| Compound | Symmetry | System | Method | Remark | Result |
|---|---|---|---|---|---|
| amorphous In-Ga-Zn-O (In:Ga:Zn = 10:1:1) | - | O atom (bonded to 3 In and 1 Ga; 2.72 Å from the defect) at an O vacancy holding two H (charge 0; as two H on metals; the missing O was bonded to 2 Ga and 1 Zn; nearest metals Ga at 1.6 Å, Ga at 2.1 Å, Zn at 2.1 Å, Ga at 3.2 Å and In at 3.5 Å) | HSE06 on r²SCAN geometries | such values missed their lab check; a learned potential made the glass; includes a lasting rearrangement of the glass | ¹⁷O NMR quadrupolar coupling parameter C_Q -1.84 MHz |
| clean Al(111) single-crystal surface | - | ordered monolayer of the phosphonic acid C6H2F5O3P (R-PO(OH)2 → RPO3H* + ½ H2, R = pentafluorophenyl) | rev-vdW-DF2 | not checked against measurements; a thicker slab binds a little more weakly; a small difference, which magnifies errors | energy change per molecule added on taking the packing density from 2.90 to 3.63 per nm² (negative if energy is released) -3.3 eV; energy change per molecule added on taking the packing density from 3.63 to 4.15 per nm² (negative if energy is released) -2.6 eV |
| SiC | F-43m | W on Si's site at the Si core of the 90° Shockley partial, Burgers vector 1/6⟨112⟩, line along ⟨110⟩, glide plane (111), core structure: glide set, with the double-period reconstruction, one defect per 12.3 Å of line | r²SCAN | - | dNN(W), bulk, q = +1 1.99 Å; q_Löwdin(W), bulk, defect charge +1 1.16 e; Hirshfeld magnetic moment of W in the bulk in charge state +1 0.67 μ_B |
| InGaZnO4 | P2/m | N on O's site next to interstitial H, with its cations ordered, on the O site with 2 Ga + 2 Zn neighbours at a mean 2.03 Å, net spin 1 μB at charge +1 and 0 μB at charge 0, in a metastable form at charge 0 | DD-r²SCAN | one charge is never the lowest (negative U); the pair isn't bound at some charges; such values missed their lab check | vertical PL energy, conduction band electron captured by the defect at q = +1 0.55 eV; Franck-Condon photoionization energy for electron release from charge 0 3.19 eV; vertical emission energy for radiative capture of a hole by the defect in charge state 0 0.90 eV; vertical optical ionization energy, hole to the valence band, initial charge state +1 3.53 eV |
| non-crystalline Ta54Al36N10 | - | structure obtained by quenching the liquid | r²SCAN on PBEsol geometries | a learned potential made the glass | DOS at EF 0.48 states/(eV atom) |
| rocksalt magnesium oxide | - | oxygen-site nitrogen neighboring hydrogen in an interstitial position, Q = -1, S = 1/2, point group ~Cs | DD-PBE0 on HSE06 geometries | this charge is never the stable one | net unpaired spin on all hydrogen atoms combined 0.52 electrons; net unpaired spin on all magnesium atoms combined 0.02 electrons; net unpaired spin on all nitrogen atoms combined 0.00 electrons; net unpaired spin on all oxygen atoms combined 0.46 electrons |
| monoclinic hafnium oxide | - | hafnium-site aluminum neighboring oxygen-site sulfur, charge 0, spin 1/2, on the O site with 3 Hf at a mean 2.08 Å, about C1 symmetry, nucleus: O with 1 Al at 2.09 Å, 2 Hf at 2.10 to 2.11 Å and 1 S at 2.28 Å, 2.28 Å from the atom with the most spin | r²SCAN on HSE06 geometries | this charge is never the stable one; in a test radical the isotropic part was over 25% off the all-electron value | isotropic part of the ¹⁷O hyperfine tensor -87.2 MHz; uniaxial hyperfine constant b of the oxygen-17 nucleus (A∥ = a + 2b) -54.3 MHz |
| 3R-MoS2 | R3m | interstitial Ag | DD-RSH-CAM | - | nearest-neighbour distance dNN of Ag (neighbour: S), charge +1 2.47 Å; nearest-neighbour distance dNN of Ag (neighbour: S), charge 0 2.48 Å |
| •In≡P2O dangling bond with an added H, near the HfO2/InP(001) interface with In termination | - | 1.0 Å inside InP from interface 2, where its bottom cation-terminated (001) surface meets HfO2 | HISS | one site in one model; a lower structure may be missing; not checked against measurements | binding energy relative to an isolated H atom with the Fermi level at midgap of InP (positive = bound) 1.21 eV; H binding energy relative to the gas-phase atom (positive when bound, electron chemical potential at the InP CBM) 2.06 eV |
| near-interface V_O–F complex for HfO2/SiO2 on Si(001) in model 2 | - | 0.0 Å beneath the top (001) surface of Si in contact with SiO2, interface 1 | TASK | one site in one model; one charge is only metastable; the same calculation in HSE06 missed its lab check | defect level (0/-1) above EV of silicon -0.03 eV |
| wurtzite aluminum nitride | No. 186 | aluminum-site gallium neighboring aluminum-site zinc, charge 0, spin 1/2, about Cs symmetry, nucleus: Al with 4 N at 1.89 to 1.90 Å, 2.89 Å from the atom with the most spin | DD-PBE0 on HSE06 geometries | the isotropic part lacks core polarization | isotropic hyperfine parameter a for ²⁷Al 6.41 MHz; b(²⁷Al) = (A∥ − A_iso)/2 0.39 MHz |
| reaction of Mo(OH)3Cl with H2O to form Mo(OH)4 and HCl in the gas phase | - | - | collision-limit rate theory on PW6B95-D3(BJ)//ωB97X-D3(BJ) | the same calculation in ωB97M-V missed its lab check on rates; no saddle was found, and the real rate may be far lower | log10 k∞ at 100 °C (upper limit, k∞ in cm³ molecule⁻¹ s⁻¹) -19.1; log10 k∞ at 200 °C (upper limit, k∞ in cm³ molecule⁻¹ s⁻¹) -16.8; log10 k∞ at 300 °C (upper limit, k∞ in cm³ molecule⁻¹ s⁻¹) -15.4; log10 k∞ at 400 °C (upper limit, k∞ in cm³ molecule⁻¹ s⁻¹) -14.3 |
| TaSi2 (tantalum disilicide) | No. 180 | antimony diffusion via vacancies, substituting for Si, as a complex with a vacant Si site | optB86b-vdW on r²SCAN geometries | not checked against measurements | Eb(solute–vacancy), with Eb > 0 for attraction 0.69 eV |
| oxygen atom at a regular site near the amorphous HfO2/amorphous InGaZnO4 interface | - | 5.6 Å into the amorphous HfO2 from interface 2, total charge +1, reaction: O-H → H on another O, sought towards the channel's middle | HISS | one path at one site in one model; not checked against measurements | forward energy barrier 1.27 eV; reverse reaction barrier 1.68 eV; ΔE_rxn -0.41 eV |
| amorphous oxide of In and Zn in the atomic ratio 5:1 | - | O atom (bonded to 3 In; 3.21 Å from the defect) at an O vacancy with one H 4.1 Å away (charge +1; as H on metal; the missing O was bonded to 4 In; the metals nearest to the vacant site are In at 2.2 Å, In at 2.3 Å, In at 2.5 Å, In at 2.7 Å and Zn at 2.9 Å) | HSE06 on r²SCAN geometries | such values missed their lab check; a learned potential made the glass | ¹⁷O NMR quadrupolar coupling parameter C_Q 5.08 MHz |
| bilayer of a-Al2O3 on top of a-In3GaZn2O8 | - | added N atom (bonded to 1 Al at 1.80 Å, 1 Ga at 1.91 Å and 1 In at 2.10 Å; 0.1 Å into the amorphous In3GaZn2O8 from the interface) at an O vacancy with added N (charge -1; 0.1 Å into the amorphous In3GaZn2O8 from the interface) in a stack | HSE06 ΔSCF | atoms' shifts narrowly missed their lab check; one small model of the interface | N 1s BE vs. amorphous In3GaZn2O8 VBM (calibrated to one measured line) 393.44 eV |